Q: What does r²SCAN+rVV10 give for amorphous Bi0.5Pb0.5O1.25 (remark: a learned potential made the glass)?
A: The mass per unit volume is 8.194 g/cm3, the Young's modulus (Y) is 29.0 GPa, the cation coordination number (mean) is 4.31, the average bond distance is 2.275 angstrom and the formation energy per atom is -1.22 eV atom⁻¹.

Q: What does r²SCAN+rVV10 give for amorphous Si oxynitride with 49% N (remark: a learned potential made the glass)?
A: The mass per unit volume is 2.677 g/cm3, the Young's modulus (Y) is 155 GPa, the cation coordination number (mean) is 4.00, the average bond distance is 1.692 angstrom and the formation energy per atom is -1.90 eV atom⁻¹.

Task: estimate the DFT-r2SCAN result for amorphous Fe78Co12B10 (remark: a learned potential made the glass).
Answer: mass per unit volume 7.624 g/cm3, mean coordination number ⟨r⟩ 12.5, average bond distance 2.527 angstrom and formation energy per atom 0.0717 eV atom⁻¹

Task: estimate the r²SCAN+rVV10 result for amorphous Ge5Se45Te50 (remark: a learned potential made the glass).
Answer: mass per unit volume 5.105 g/cm3, Young's modulus (Y) 16.4 GPa, mean coordination number ⟨r⟩ 2.22, average bond distance 2.603 angstrom and formation energy per atom 0.0596 eV atom⁻¹

Task: estimate the DFT-r2SCAN result for amorphous Hf34P13Zr53 (remark: a learned potential made the glass).
Answer: mass per unit volume 8.747 g/cm3, mean coordination number ⟨r⟩ 12.0, average bond distance 3.124 angstrom and formation energy per atom -0.288 eV atom⁻¹

Q: What does r²SCAN+rVV10 give for amorphous Ta32Zr31Y19Hf18 oxide (remark: a learned potential made the glass)?
A: The mass per unit volume is 7.081 g/cm3, the Young's modulus (Y) is 126 GPa, the cation coordination number (mean) is 6.35, the average bond distance is 2.122 angstrom and the formation energy per atom is -3.51 eV atom⁻¹.

Task: estimate the DFT-r2SCAN result for amorphous B27Mo15N13W45 (remark: a learned potential made the glass).
Answer: mass per unit volume 13.82 g/cm3, mean coordination number ⟨r⟩ 10.5, average bond distance 2.571 angstrom and formation energy per atom 0.00273 eV atom⁻¹

Q: What does r²SCAN+rVV10 give for amorphous Si0.66Al0.23B0.11OxNy (N/(N+O) = 0.2) (remark: a learned potential made the glass)?
A: The mass per unit volume is 2.554 g/cm3, the Young's modulus (Y) is 104 GPa, the cation coordination number (mean) is 3.94, the average bond distance is 1.673 angstrom and the formation energy per atom is -2.50 eV atom⁻¹.

Task: estimate the r²SCAN+rVV10 result for amorphous As11Sb50Se39 (remark: a learned potential made the glass).
Answer: mass per unit volume 5.521 g/cm3, Young's modulus (Y) 25.4 GPa, mean coordination number ⟨r⟩ 2.75, average bond distance 2.705 angstrom and formation energy per atom -0.0689 eV atom⁻¹

Q: What does DFT-r2SCAN give for amorphous B22Ni50Ti28 (remark: a learned potential made the glass)?
A: The mass per unit volume is 6.791 g/cm3, the average bond distance is 2.486 angstrom and the formation energy per atom is -0.363 eV atom⁻¹.

Task: estimate the r²SCAN+rVV10 result for amorphous Ge30S45Si5Te20 (remark: a learned potential made the glass).
Answer: mass per unit volume 3.613 g/cm3, Young's modulus (Y) 19.5 GPa, mean coordination number ⟨r⟩ 2.69, average bond distance 2.354 angstrom and formation energy per atom -0.229 eV atom⁻¹

Q: What does DFT-r2SCAN give for amorphous B29C9Fe62 (remark: a learned potential made the glass)?
A: The mass per unit volume is 6.980 g/cm3, the average bond distance is 2.354 angstrom and the formation energy per atom is 0.0639 eV atom⁻¹.

Q: What does DFT-r2SCAN give for amorphous Cu0.5Zr0.5 (remark: a learned potential made the glass)?
A: The mass per unit volume is 7.394 g/cm3, the mean coordination number ⟨r⟩ is 12.1, the average bond distance is 2.906 angstrom and the formation energy per atom is -0.0520 eV atom⁻¹.

Q: What does r²SCAN+rVV10 give for amorphous In0.36Zn0.36Sn0.28O1.46 (remark: a learned potential made the glass)?
A: The mass per unit volume is 6.389 g/cm3, the Young's modulus (Y) is 108 GPa, the cation coordination number (mean) is 5.15, the average bond distance is 2.076 angstrom and the formation energy per atom is -1.71 eV atom⁻¹.

Task: estimate the r²SCAN+rVV10 result for amorphous Ta0.76La0.24O2.26 (remark: a learned potential made the glass).
Answer: mass per unit volume 7.449 g/cm3, Young's modulus (Y) 87.1 GPa, cation coordination number (mean) 6.27, average bond distance 2.135 angstrom and formation energy per atom -3.23 eV atom⁻¹

Task: estimate the DFT-r2SCAN result for amorphous Fe51Ni34B15 (remark: a learned potential made the glass).
Answer: mass per unit volume 7.843 g/cm3, mean coordination number ⟨r⟩ 12.2, average bond distance 2.465 angstrom and formation energy per atom 0.00611 eV atom⁻¹

Task: estimate the r²SCAN+rVV10 result for amorphous Al0.5Si0.5OxNy (N/(N+O) = 0.1) (remark: a learned potential made the glass).
Answer: mass per unit volume 2.752 g/cm3, Young's modulus (Y) 118 GPa, cation coordination number (mean) 4.22, average bond distance 1.735 angstrom and formation energy per atom -2.84 eV atom⁻¹

Q: What does r²SCAN+rVV10 give for amorphous Ge0.2P0.1Se0.7 (remark: a learned potential made the glass)?
A: The mass per unit volume is 4.010 g/cm3, the Young's modulus (Y) is 14.8 GPa, the mean coordination number ⟨r⟩ is 2.51, the average bond distance is 2.358 angstrom and the formation energy per atom is -0.112 eV atom⁻¹.

Task: estimate the r²SCAN+rVV10 result for amorphous Si0.61Al0.39OxNy (N/(N+O) = 0.4) (remark: a learned potential made the glass).
Answer: mass per unit volume 2.876 g/cm3, Young's modulus (Y) 162 GPa, cation coordination number (mean) 4.09, average bond distance 1.744 angstrom and formation energy per atom -2.22 eV atom⁻¹

Q: What does DFT-r2SCAN give for amorphous B7Ca68Mg5Zr20 (remark: a learned potential made the glass)?
A: The mass per unit volume is 2.214 g/cm3, the mean coordination number ⟨r⟩ is 12.0, the average bond distance is 3.652 angstrom and the formation energy per atom is 0.101 eV atom⁻¹.

Q: What does r²SCAN+rVV10 give for amorphous Si0.63Al0.22B0.1Y0.05O1.815 (remark: a learned potential made the glass)?
A: The mass per unit volume is 2.371 g/cm3, the Young's modulus (Y) is 63.0 GPa, the cation coordination number (mean) is 4.03, the average bond distance is 1.690 angstrom and the formation energy per atom is -2.99 eV atom⁻¹.

Q: What does DFT-r2SCAN give for amorphous B32Co50Ni18 (remark: a learned potential made the glass)?
A: The mass per unit volume is 7.988 g/cm3, the mean coordination number ⟨r⟩ is 11.8, the average bond distance is 2.332 angstrom and the formation energy per atom is -0.0383 eV atom⁻¹.

Q: What does a learned potential give for amorphous Ga15Ge25S50Si10?
A: The density (d) is 3.190 g/cm3, the number density is 40.49 atoms/nm³ and the average coordination is 3.106.

Task: estimate the r²SCAN+rVV10 result for amorphous Si69Zr24B7 oxynitride with 30% N (remark: a learned potential made the glass).
Answer: mass per unit volume 3.183 g/cm3, Young's modulus (Y) 102 GPa, cation coordination number (mean) 4.28, average bond distance 1.789 angstrom and formation energy per atom -2.43 eV atom⁻¹

Q: What does r²SCAN+rVV10 give for amorphous Si0.5P0.3B0.2O2.05 (remark: a learned potential made the glass)?
A: The mass per unit volume is 2.312 g/cm3, the Young's modulus (Y) is 59.3 GPa, the cation coordination number (mean) is 3.88, the average bond distance is 1.557 angstrom and the formation energy per atom is -2.63 eV atom⁻¹.

Task: estimate the r²SCAN+rVV10 result for amorphous Si0.5K0.3Na0.2O1.25 (remark: a learned potential made the glass).
Answer: mass per unit volume 2.389 g/cm3, Young's modulus (Y) 42.2 GPa, cation coordination number (mean) 4.97, average bond distance 2.260 angstrom and formation energy per atom -2.71 eV atom⁻¹

Task: estimate the DFT-r2SCAN result for amorphous B16Fe84 (remark: a learned potential made the glass).
Answer: mass per unit volume 7.413 g/cm3, mean coordination number ⟨r⟩ 12.3, average bond distance 2.498 angstrom and formation energy per atom 0.0520 eV atom⁻¹

Q: What does r²SCAN+rVV10 give for amorphous Hf0.59Al0.24Ta0.17O1.965 (remark: a learned potential made the glass)?
A: The mass per unit volume is 8.058 g/cm3, the Young's modulus (Y) is 145 GPa, the cation coordination number (mean) is 5.96, the average bond distance is 2.036 angstrom and the formation energy per atom is -3.48 eV atom⁻¹.

Q: What does r²SCAN+rVV10 give for amorphous Si0.7Al0.3OxNy (N/(N+O) = 0.45) (remark: a learned potential made the glass)?
A: The mass per unit volume is 2.870 g/cm3, the Young's modulus (Y) is 164 GPa, the cation coordination number (mean) is 4.06, the average bond distance is 1.734 angstrom and the formation energy per atom is -2.09 eV atom⁻¹.

Task: estimate the DFT-r2SCAN result for amorphous B14Co60Si7Ti19 (remark: a learned potential made the glass).
Answer: mass per unit volume 7.230 g/cm3, mean coordination number ⟨r⟩ 12.2, average bond distance 2.497 angstrom and formation energy per atom -0.180 eV atom⁻¹

Task: estimate the r²SCAN+rVV10 result for amorphous Si0.48Al0.32B0.2O1.74 (remark: a learned potential made the glass).
Answer: mass per unit volume 2.329 g/cm3, Young's modulus (Y) 71.7 GPa, cation coordination number (mean) 3.87, average bond distance 1.631 angstrom and formation energy per atom -2.92 eV atom⁻¹

Task: estimate the r²SCAN+rVV10 result for amorphous Ge40S36Se24 (remark: a learned potential made the glass).
Answer: mass per unit volume 3.701 g/cm3, Young's modulus (Y) 23.7 GPa, mean coordination number ⟨r⟩ 2.78, average bond distance 2.331 angstrom and formation energy per atom -0.215 eV atom⁻¹